Computed values

With r²SCAN+rVV10, we obtain for adsorbed MoO2Cl2 on a fluorinated monoclinic ZrO2 (-111) surface carrying 18.0 F atoms per nm² (0.75 intact molecules per nm²) (remark: the surface is metastable, as it has a lower form; a bond of the surface opens) a shortest Mo-F bond length between adsorbate and surface of 2.34 Å, a shortest O-Zr bond length between adsorbate and surface of 2.22 Å, a largest change in molybdenum-oxygen bond length on adsorption of 0.071 Å and a largest change in molybdenum-chlorine bond length on adsorption of -0.023 Å.